rVV10 predicts that Sn3Bi12S19Cl2 (space group Cm) (middle pair) (remark: doubtful) has a pair interaction energy (negative = attractive) of 0.511 eV.
r²SCAN+D3(BJ) gives Sn<sub>3</sub>TiSAsSe<sub>6</sub> (space group Cm) (close dopant pair) (remark: doubtful: it includes the strain energy of another functional's geometry) a pair interaction energy (negative = attractive) of -0.913 eV.
PET-MAD-S 1.6+D3(BJ) (machine-learned potential) predicts that Ti<sub>2</sub>Cu<sub>4</sub>Ag<sub>4</sub>SeS<sub>7</sub> (space group Cm) (long dopant–dopant distance) has a pair interaction energy (negative = attractive) of -0.004 eV.
GGA-PBEsol predicts that SnGa<sub>5</sub>P<sub>2</sub>As<sub>2</sub>Sb<sub>2</sub> (space group Cm) (long dopant–dopant distance) has a pair interaction energy (negative = attractive) of -0.104 eV.
r²SCAN gives In<sub>2</sub>B<sub>25</sub>P<sub>27</sub> (space group I-4m2) (intermediate pair) a pair interaction energy (negative = attractive) of -0.815 eV.
HSE gives Bi<sub>2</sub>Ca<sub>15</sub>Sr<sub>3</sub>Te<sub>16</sub> (space group C2/m) (intermediate pair) (remark: doubtful: it includes the strain energy of another functional's geometry) a pair interaction energy (negative = attractive) of -0.256 eV.
PET-MAD-S 1.6 (machine-learned potential) predicts that SnCuY<sub>3</sub>SeS<sub>6</sub> (space group P1) (intermediate pair) has a pair interaction energy (negative = attractive) of -0.023 eV.
GGA-PBEsol gives Bi<sub>2</sub>Ag<sub>4</sub>Sb<sub>2</sub>TeSe<sub>7</sub> (space group P2/m) (long dopant–dopant distance) a pair interaction energy (negative = attractive) of 0.034 eV.